Q: What does PET-OMat-S (machine-learned potential) give for rhombohedral Li3CoF6 in #148?
A: The bulk modulus is 51 GPa.

Q: What does WC give for tetragonal Y2GaN3 in #139?
A: The bulk modulus is 161 GPa.

Q: What does PET-OMAD-S (machine-learned potential) give for tetragonal B2Te5 in #87?
A: The bulk modulus is 30 GPa.

Task: estimate the PET-MAD-S 1.6 (machine-learned potential) result for cubic SnAs (tin arsenide) in #225 (in the SnP lattice).
Answer: bulk modulus 111 GPa